Simulation summary

* MnFeGe2 [P2_1, #4]: GGA-PBE minimum distance from Mn to its nearest neighbors 2.413 angstrom, maximum first-shell bond length around manganese 2.905 angstrom
* AlSbFe2O6 [R3]: r2SCAN0 largest local spin magnetic moment μ_spin 4.190 Bohr magnetons